{"formula": "tantalum phosphide", "sg": "I4_1md", "case": "niobium on the tantalum site, 1/18 substitution", "xc": "DFT (r2SCAN)", "remark": "doubtful: the k-mesh, or the interpolation on it, may be too coarse", "unit-cell parameter c [Å]": 11.45}
{"formula": "chalcopyrite CdSnSb2", "case": "indium on the tin site, biaxial ε_∥ = +0.75% on (001), 12.5% In", "xc": "DFT-PBEsol", "remark": "doubtful", "unit-cell parameter c [Å]": 12.80}
{"formula": "ordered W0.75Mo0.25Te2", "sg": "Pm", "xc": "PBE+D3(BJ)", "remark": "doubtful", "unit-cell parameter c [Å]": 13.50}
{"formula": "GST124", "sg": "C2/m", "xc": "DFT (r2SCAN)", "unit-cell parameter c [Å]": 13.33, "ρ [g/cm3]": 6.567, "average nearest-neighbor distance [Å]": 2.945, "average distance between Ge and its 6 nearest neighbours [Å]": 2.962, "experiment": "GeSb2Te4 (stable, layered, R-3m): density 6.467 g/cm³ (calculated from lattice parameters)"}
{"formula": "Pb6SSe3Te2", "sg": "P3m1", "case": "antimony on the lead site (site 6 of 6), 1/18 substitution", "xc": "DFT (r2SCAN)", "remark": "doubtful", "unit-cell parameter c [Å]": 21.84}
{"formula": "SnBi2Sb2Te7", "sg": "P-3m1", "case": "silicon on the antimony site, 25% Si-doped", "xc": "PBE+D3(BJ)", "remark": "doubtful: the result may have an error that comes from the set-up or the analysis", "unit-cell parameter c [Å]": 23.71, "doped-site bond distance d_avg, averaged over the 6 nearest neighbours [Å]": 2.993, "per-atom volume change ΔV/V_0 [%]": -1.808}
{"formula": "NaLiTa2O6", "sg": "R3", "xc": "DFT-PBEsol", "remark": "doubtful", "unit-cell parameter c [Å]": 13.74}
{"formula": "skippenite (Bi2Se2Te)", "sg": "R-3m", "case": "As substituting for Se, 25% As", "xc": "PBE+D3(BJ)", "remark": "doubtful", "unit-cell parameter c [Å]": 28.76}